hydroxylated (101) face of α-cristobalite SiO2 with 4.9 OH nm⁻² present as single silanols, band of the symmetric C-H stretch of CH3 bonded to O (3 modes per cell) at the reacting site before the step O-Hf(OMe)3* + H2O → O-Hf(OH)(OMe)2* + MeOH (earlier: Hf(OMe)4 monomer binds at O-H and loses OMe as MeOH), supercell cross-section 1.6 nm² by r2SCAN+rVV10 -> average length of the stretching bonds 1.095 angstrom, Cartesian interatomic force constant along the bond 29.1 eV/Å²
vacancy on the Ga site near the interface of Al2O3 and In0.5Ga0.5As (110), interface 1 (Al2O3 on the upper (110) face of In0.5Ga0.5As), 5.0 Å into In0.5Ga0.5As, bonded to 4 As by HSE06 (remark: one site in one model; the defect moves or rebonds away from this site) -> net magnetic moment (spin only) in charge state 0 1 μ_B, d_min(As–As) across the vacancy, q = 0 2.48 angstrom, largest Hirshfeld atomic magnetic moment, on As, in charge state 0 0.25 μ_B
aqueous deprotonation reaction [VOF(H2O)4]⁺ → [VOF(OH)(H2O)3] + H⁺ by r2SCAN-D4/SMD//B3LYP-D4 with no outer waters and a literature proton hydration energy (remark: the same calculation in ωB97M-V/SMD missed its lab check; the method's mean absolute error on like measurements is 4.0 log units) -> pKa (25 °C) 4.0
WOF4 adsorbed on Si-terminated tetragonal WSi2(112) precovered with 6.4 Cl per nm², 1.24 nm² cell by r2SCAN+rVV10//rev-vdW-DF2 (remark: the same calculation in rev-vdW-DF2 missed its lab check on clean surfaces; the surface itself rearranges; the layer has a lower arrangement that the search missed; may include a further rebuilding of the surface) -> ΔE_ads (negative for stable adsorption) -0.62 eV